Within r²SCAN, Zr at the Σ5 (001) twist grain boundary in bcc Mo (one solute atom per 0.99 nm²) (remark: only its sign was checked against measurements) is found to have a solute-induced change in the work of separation per solute atom in the Rice-Wang model, lowest-energy site on either fracture surface (negative = embrittling) of -0.58 eV and a W_sep(segregated) − W_sep(clean), solute at the lowest-energy site on either fracture surface of -0.09 J m⁻².